- CH2-bridged OSG (SiCOH) with CH2 at 25% of the bridging sites (modeled as Si32C16O48H32), reaction Si-O + NH3 → Si-NH2 + H-O of one molecule with one Si-O bond, one bond chosen as representative, 1.62 Å long, coordination 4 O at the attacked Si and 2 Si at the leaving O, angle at that O 136°: r2SCAN+rVV10 (remark: the glass is a bond-switching model) zero-point correction to the energy of the molecule beside the bond before it reacts (relative to the free gas and the empty glass) 0.11 eV, zero-point correction to the transition-state energy (relative to the free gas and the empty glass) -0.02 eV, zero-point correction to the reaction energy (from the free gas and the empty glass) 0.09 eV
- amorphous SiBCN with 8 at.% H (Si28B24N54C8H10 model), reaction B-C + H2 → B-H + H-C of one molecule with one B-C bond, for a single B–C bond of 1.55 Å chosen as representative, the attacked B having 2 N and 1 C nearest neighbours and the leaving C having 2 B and 2 Si, at 99°, 111° and 118° to the bond: r2SCAN+rVV10 (remark: the glass is a bond-switching model; this glass's gap and easiest reactions may be those of defects) zero-point correction to the energy of the molecule beside the bond before it reacts (relative to the free gas and the empty glass) 0.09 eV, zero-point correction to the reaction energy (from the free gas and the empty glass) 0.28 eV
- densified a-SiO2, reaction Si-O + HF → Si-F + H-O of one molecule with one Si-O bond, one site chosen for a low-lying TS, d(Si–O) = 1.65 Å, ∠Si–O–Si = 123°, 4 O on the attacked Si, 2 Si on the leaving O: r2SCAN+rVV10 (remark: the glass is a bond-switching model) zero-point correction to the energy of the molecule beside the bond before it reacts (relative to the free gas and the empty glass) 0.08 eV, zero-point correction to the transition-state energy (relative to the free gas and the empty glass) 0.01 eV, zero-point correction to the reaction energy (from the free gas and the empty glass) 0.09 eV
- BPSG dielectric containing three boron and two phosphorus atoms per 14 silicon atoms (represented by Si28B6P4O75), reaction P-O + H2O → P-OH + H-O of one molecule with one P-O bond, attack on the P of one PO4 unit, at a 1.58 Å bond selected for a low-lying product, leaving O shared by 1 P and 1 Si at an angle of 122°: r2SCAN+rVV10 (remark: the glass is a bond-switching model) zero-point correction to the energy of the molecule beside the bond before it reacts (relative to the free gas and the empty glass) 0.08 eV
- amorphous SiO2 with one OH group to six Si (modelled as Si36O75H6), reaction Si-O + H2O → Si-OH + H-O of one molecule with one Si-O bond, at one 1.62 Å bond picked for a low product, with the attacked Si bonded to 4 O, and the leaving O to 2 Si at an angle of 152° to the bond: r2SCAN+rVV10 (remark: the glass is a bond-switching model) zero-point correction to the energy of the molecule beside the bond before it reacts (relative to the free gas and the empty glass) 0.10 eV, zero-point correction to the transition-state energy (relative to the free gas and the empty glass) 0.01 eV, zero-point correction to the reaction energy (from the free gas and the empty glass) 0.11 eV
- non-crystalline Si2N2O, reaction Si-N + H2 → Si-H + H-N of one molecule with one Si-N bond, attack at Si 4-fold coordinated by N, leaving N 3-fold coordinated by Si at 89° and 156° to the reacting bond, one 1.88 Å bond chosen for low TS and product energies: r2SCAN+rVV10 (remark: a learned potential made the glass) zero-point correction to the energy of the molecule beside the bond before it reacts (relative to the free gas and the empty glass) 0.17 eV, zero-point correction to the transition-state energy (relative to the free gas and the empty glass) 0.16 eV, zero-point correction to the reaction energy (from the free gas and the empty glass) 0.31 eV
- amorphous phosphosilicate with a 1:8 phosphorus-to-silicon atom ratio (represented by Si32P4O74), reaction Si-O + HBr → Si-Br + H-O of one molecule with one Si-O bond, one bond chosen as representative, 1.62 Å long, coordination 4 O at the attacked Si and 2 Si at the leaving O, angle at that O 148°: r2SCAN+rVV10 (remark: the glass is a bond-switching model) zero-point correction to the energy of the molecule beside the bond before it reacts (relative to the free gas and the empty glass) 0.06 eV, zero-point correction to the reaction energy (from the free gas and the empty glass) 0.14 eV
- organosilicate glass (SiCOH) with one methyl group to three Si (modelled as Si30C10O55H30), reaction Si-CH3 + H2 → Si-H + CH4 of one molecule with one Si-CH3 bond, at one 1.83 Å bond picked for a low product, with the attacked Si bonded to 3 O and 1 C, and the leaving C to 3 H and 1 Si at angles of 110°, 111° and 112° to the bond: r2SCAN+rVV10 (remark: the glass is a bond-switching model) zero-point correction to the energy of the molecule beside the bond before it reacts (relative to the free gas and the empty glass) 0.12 eV, zero-point correction to the reaction energy (from the free gas and the empty glass, with the by-product removed to the gas) 0.18 eV
- methylated silica glass (SiCOH) with three Si atoms for every two methyl groups (simulation cell Si27C18O45H54), reaction Si-O + H2 → Si-H + H-O of one molecule with one Si-O bond, at a typical Si–O–Si linkage of 134°, breaking bond 1.64 Å, target Si bonded to 3 O and 1 C, leaving O to 2 Si: r2SCAN+rVV10 (remark: the glass is a bond-switching model) zero-point correction to the energy of the molecule beside the bond before it reacts (relative to the free gas and the empty glass) 0.06 eV, zero-point correction to the transition-state energy (relative to the free gas and the empty glass) 0.14 eV, zero-point correction to the reaction energy (from the free gas and the empty glass) 0.24 eV
- SiOₓ glass (x = 1.5, simulated as Si44O66), reaction Si-O + H2O → Si-OH + H-O of one molecule with one Si-O bond, one bond chosen as representative, 1.6 Å long, coordination 4 O at the attacked Si and 2 Si at the leaving O, angle at that O 156°: r2SCAN+rVV10 (remark: the glass is a bond-switching model) zero-point correction to the energy of the molecule beside the bond before it reacts (relative to the free gas and the empty glass) 0.14 eV
- non-crystalline SiC hydrogenated to 42 at.% H (cell formula Si40C44H60), reaction Si-H + NH3 → Si-NH2 + H2 of one molecule with one Si-H bond, at one 1.49 Å bond picked as typical, with the attacked Si bonded to 1 H, 2 C and 1 Si, and the leaving H to 1 Si: r2SCAN+rVV10 (remark: the glass is a bond-switching model) zero-point correction to the energy of the molecule beside the bond before it reacts (relative to the free gas and the empty glass) 0.06 eV, zero-point correction to the transition-state energy (relative to the free gas and the empty glass) -0.05 eV, zero-point correction to the reaction energy (from the free gas and the empty glass, with the by-product removed to the gas) -0.16 eV
- non-crystalline HfSiO4, reaction Hf-O + NH3 → Hf-NH2 + H-O of one molecule with one Hf-O bond, for one 2.11 Å Hf–O linkage taken as typical, its attacked Hf having 6 bonds to O and its outgoing O having 1 to Si and 2 to Hf, at 92° and 135° to the linkage: r2SCAN+rVV10 (remark: a learned potential made the glass) zero-point correction to the energy of the molecule beside the bond before it reacts (relative to the free gas and the empty glass) 0.18 eV